ZrVMoGa4 (I-4m2) by PET-OMat-S (machine-learned potential) => volume 16.0 Å³ per atom
CdSnGe2O7 (Imma), Ag at the Cd position (Ag_Cd), substituted fraction x = 1/4 by WC => net spin moment of the cell 1 μB, largest spin moment on one atom 0.418 μB
Y2NBi(100) (P4/nmm), film thickness 9.0 Å by HSEsol (remark: doubtful: it includes the strain energy of another functional's geometry) => surface energy 1.15 J/m²
H4NI (P4/nmm), atomically thin sheet, 2 ML by r²SCAN+D3(BJ) => mean electron mass 0.39 electron masses
AlB4N5 (I-4), Pb at the Al position (Pb_Al), substituted fraction x = 1/4 by HSE06 => calculated widest gap near the Fermi level 3.704 eV, calculated gap between filled and empty levels 1.429 eV, net spin moment of the cell 1 μB, largest spin moment on one atom 0.197 μB
RbCdBiCl6 (P312) by LAK (remark: doubtful: it includes the strain energy of another functional's geometry) => energy of formation -1.59 eV per atom
Ti2TaMo3(11-20) (P3m1), film thickness 6.8 Å by HSEsol => calculated band gap 0.00 eV
Zn2CuAl2Te6 (P1) by LDA (remark: doubtful: it includes the strain energy of another functional's geometry) => energy of mixing from Zn3Al2Te6 and Cu3Al2Te6 in the R3 structure 12.25 meV/atom
Hf3TiMo8 (P-4m2) by PET-OMat-S (machine-learned potential) => volume 17.8 Å³ per atom
Ag2CoAlF7 (Imma), neutral F-site vacancy (V_F) (next to 1 Al), calculated in a cell of 44 atoms by PBEsol (remark: doubtful: the cell isn't fully relaxed) => net spin moment of the cell 13 μB, largest spin moment on one atom 2.723 μB
Li2Ba2PSb(11-20) (P-6m2), film thickness 9.4 Å by PET-OMat-S (machine-learned potential) => surface energy 0.54 J/m²
La2Pt4Al3Si (C222), Ga at the Pt position (Ga_Pt) (site 3 of 3), substituted fraction x = 1/12 by PBEsol => substitution energy 1.46 eV
TiNb3C3(11-20) (R3m), film thickness 4.6 Å by HSEsol (remark: doubtful: it includes the strain energy of another functional's geometry) => surface energy 3.45 J/m²
Rb2MoO2S2 (C2/c), vanadium at the Mo position, substituted fraction x = 1/4 by r²SCAN+D3(BJ) => substitution energy 0.17 eV
SrCaSb(100) (I4/mmm), film thickness 9.7 Å by PBEsol => surface energy 0.68 J/m²
cementite-type Cr3C(001), film thickness 8.9 Å by r2SCAN => mean distance to the nearest neighbour 1.995 Å, distance between the film's outermost nuclei 7.436 Å, shortest distance between two atoms 1.918 Å